Computed values

crystal  space group  system  functional  remark  result
Ge1 Sb2 Se4  #160  mobile electrons  r²SCAN with spin–orbit coupling  The undoped crystal's own electrons and holes change the coefficient by 10 μV/K or more up to 10¹⁹ per cm³ at 300 K, up to 10²⁰ at 600 K and up to 10²⁰ at 900 K, and the second set's often at heavier doping and lower temperature too. Those values, of which some even have their sign reversed, hang on the gap, and on giving electrons and holes the same relaxation time. r2SCAN usually makes a gap too narrow. HSE06 gives these bands a gap of 0.08 eV  (S²σ/τ)_max at room temperature 13 ×10¹⁰ W/(m K² s); (S²σ/τ)_max at T = 600 K 34 ×10¹⁰ W/(m K² s); (S²σ/τ)_max at T = 900 K 55 ×10¹⁰ W/(m K² s)
ZrPdSn  F-43m  holes  r²SCAN with spin–orbit coupling  The undoped crystal's own electrons and holes change the coefficient by 10 μV/K or more up to 10¹⁹ per cm³ at 600 K and up to 10²⁰ at 900 K, and the second set's often at heavier doping and lower temperature too. Those values, of which some even have their sign reversed, hang on the gap, and on giving electrons and holes the same relaxation time. HSE06 gives these bands a gap of 0.63 eV  (S²σ/τ)_max at room temperature 12 ×10¹⁰ W/(m K² s); (S²σ/τ)_max at T = 600 K 37 ×10¹⁰ W/(m K² s); (S²σ/τ)_max at T = 900 K 65 ×10¹⁰ W/(m K² s)
SmTaO4  P2/c  electrons  HSE06  -  (S²σ/τ)_max at room temperature 10 ×10¹⁰ W/(m K² s); (S²σ/τ)_max at T = 600 K 23 ×10¹⁰ W/(m K² s); (S²σ/τ)_max at T = 900 K 32 ×10¹⁰ W/(m K² s)
ordered GeSe0.25S0.75  #6  valence-band holes  r²SCAN with spin–orbit coupling  The undoped crystal's own electrons and holes change the coefficient by 10 μV/K or more up to 10¹⁹ per cm³ at 900 K, and the second set's often at heavier doping and lower temperature too. Those values hang on the gap, and on giving electrons and holes the same relaxation time. r2SCAN usually makes a gap too narrow. HSE06 gives these bands a gap of 1.05 eV  (S²σ/τ)_max at room temperature 21 ×10¹⁰ W/(m K² s); (S²σ/τ)_max at T = 600 K 58 ×10¹⁰ W/(m K² s); (S²σ/τ)_max at T = 900 K 92 ×10¹⁰ W/(m K² s)
ZnGeAsP  Cc  electrons  HSE06 with spin–orbit coupling  -  maximum power factor per unit relaxation time (PF/τ) for Seebeck magnitudes ≥ 100 μV/K at room temperature 21 ×10¹⁰ W/(m K² s)
Ba3 Ge2 N2  #11  mobile electrons  HSE06 with spin–orbit coupling  -  (S²σ/τ)_max at room temperature 0.19 ×10¹⁰ W/(m K² s); (S²σ/τ)_max at T = 600 K 0.87 ×10¹⁰ W/(m K² s); (S²σ/τ)_max at T = 900 K 2.2 ×10¹⁰ W/(m K² s)
Cd1 Cu2 S2 Si1 Te2  #42  valence-band holes  HSE06 with spin–orbit coupling  -  (S²σ/τ)_max at room temperature 19 ×10¹⁰ W/(m K² s); (S²σ/τ)_max at T = 600 K 43 ×10¹⁰ W/(m K² s); (S²σ/τ)_max at T = 900 K 61 ×10¹⁰ W/(m K² s)
Ag1 Ba1 F6 In1  #149  valence-band holes  r²SCAN with spin–orbit coupling  The holes are so heavy that they may hop rather than move in bands, which the calculation assumes  (S²σ/τ)_max at room temperature 1.6 ×10¹⁰ W/(m K² s); (S²σ/τ)_max at T = 600 K 1.1 ×10¹⁰ W/(m K² s); (S²σ/τ)_max at T = 900 K 0.80 ×10¹⁰ W/(m K² s)
Nb1 Pd2 Sn2 Y1  #31  valence-band holes  r²SCAN with spin–orbit coupling  The undoped crystal's own electrons and holes change the coefficient by 10 μV/K or more up to 10¹⁹ per cm³ at 600 K and up to 10²⁰ at 900 K, and the second set's often at heavier doping and lower temperature too. Those values, of which some even have their sign reversed, hang on the gap, and on giving electrons and holes the same relaxation time. HSE06 gives these bands a gap of 0.54 eV  (S²σ/τ)_max at room temperature 8.1 ×10¹⁰ W/(m K² s); (S²σ/τ)_max at T = 600 K 25 ×10¹⁰ W/(m K² s); (S²σ/τ)_max at T = 900 K 39 ×10¹⁰ W/(m K² s)
Ga2 Se4 Sr1  #66  mobile electrons  r²SCAN with spin–orbit coupling  -  maximum power factor per unit relaxation time (PF/τ) for Seebeck magnitudes ≥ 100 μV/K at room temperature 2.5 ×10¹⁰ W/(m K² s); maximum power factor per unit relaxation time (PF/τ) for Seebeck magnitudes ≥ 100 μV/K at 600 K 9.8 ×10¹⁰ W/(m K² s)
Cd1 P1 Sb1  #5  mobile electrons  r²SCAN with spin–orbit coupling  The undoped crystal's own electrons and holes change the coefficient by 10 μV/K or more up to 10¹⁸ per cm³ at 600 K and up to 10¹⁹ at 900 K, and the second set's often at heavier doping and lower temperature too. Those values hang on the gap, and on giving electrons and holes the same relaxation time. r2SCAN usually makes a gap too narrow. HSE06 gives these bands a gap of 0.69 eV  maximum power factor per unit relaxation time (PF/τ) for Seebeck magnitudes ≥ 100 μV/K at room temperature 3.7 ×10¹⁰ W/(m K² s); maximum power factor per unit relaxation time (PF/τ) for Seebeck magnitudes ≥ 100 μV/K at 600 K 15 ×10¹⁰ W/(m K² s)
Bi1 Li1 Sr1  #62  mobile electrons  r²SCAN with spin–orbit coupling  The undoped crystal's own electrons and holes change the coefficient by 10 μV/K or more up to 10¹⁸ per cm³ at 600 K and up to 10¹⁹ at 900 K, and the second set's often at heavier doping and lower temperature too. Those values hang on the gap, and on giving electrons and holes the same relaxation time. r2SCAN usually makes a gap too narrow. HSE06 gives these bands a gap of 0.50 eV  maximum power factor per unit relaxation time (PF/τ) for Seebeck magnitudes ≥ 100 μV/K at room temperature 11 ×10¹⁰ W/(m K² s)
ordered Ba0.5Ca0.5O  #62  mobile electrons  r²SCAN with spin–orbit coupling  -  (S²σ/τ)_max at room temperature 4.0 ×10¹⁰ W/(m K² s); (S²σ/τ)_max at T = 600 K 12 ×10¹⁰ W/(m K² s); (S²σ/τ)_max at T = 900 K 25 ×10¹⁰ W/(m K² s)
Zr2Ru3Sb2  R3m  holes  r²SCAN with spin–orbit coupling  The undoped crystal's own electrons and holes change the coefficient by 10 μV/K or more up to 10¹⁸ per cm³ at 600 K and up to 10¹⁹ at 900 K, and the second set's often at heavier doping and lower temperature too. Those values hang on the gap, and on giving electrons and holes the same relaxation time. HSE06 gives these bands a gap of 1.15 eV  (S²σ/τ)_max at room temperature 7.6 ×10¹⁰ W/(m K² s); (S²σ/τ)_max at T = 600 K 25 ×10¹⁰ W/(m K² s); (S²σ/τ)_max at T = 900 K 44 ×10¹⁰ W/(m K² s)
ordered Mg0.4Cd0.2Zn0.4S  #119  valence-band holes  r²SCAN with spin–orbit coupling  -  (S²σ/τ)_max at room temperature 12 ×10¹⁰ W/(m K² s); (S²σ/τ)_max at T = 600 K 31 ×10¹⁰ W/(m K² s); (S²σ/τ)_max at T = 900 K 51 ×10¹⁰ W/(m K² s)
Mg3ZnO4  Cmmm  holes  HSE06 with spin–orbit coupling  -  (S²σ/τ)_max at room temperature 57 ×10¹⁰ W/(m K² s); (S²σ/τ)_max at T = 600 K 81 ×10¹⁰ W/(m K² s); (S²σ/τ)_max at T = 900 K 91 ×10¹⁰ W/(m K² s)